- Zr2NbSi2 (P4/mbm): r2SCAN meta-GGA bulk modulus 159 GPa
- Li3Ta2NbCo3Al3 (Imm2): DFT (PBEsol) bulk modulus 161 GPa
- La2Ir2AlGa2 (Cm): r2SCAN meta-GGA bulk modulus 106 GPa
- HfZr5VSb2 (Amm2): DFT (PBEsol) bulk modulus 117 GPa
- Mn2Fe3Ge3 (R-3m): DFT (PBEsol) (remark: doubtful) bulk modulus 227 GPa
- LaPt2Zn4 (P42/mnm): PET-OMat-S (machine-learned potential) bulk modulus 97 GPa
- MgBeZn2Te4 (Pm): PET-MAD-S 1.6 (machine-learned potential) bulk modulus 45 GPa
- V2Se3SN6Cl4 (P1): PET-OMat-S+D3(BJ) (machine-learned potential) bulk modulus 17 GPa
- TiNbGaC (P-6m2): DFT (PBEsol) bulk modulus 175 GPa
- Fe4Co3Ni9 (R-3m): DFT (PBEsol) bulk modulus 230 GPa
- Fe4As3PSe4 (P1): MACE-MPA-0 (machine-learned potential) bulk modulus 130 GPa
- Cs4RbCuSb2 (R-3m): PET-OMat-S (machine-learned potential) bulk modulus 12 GPa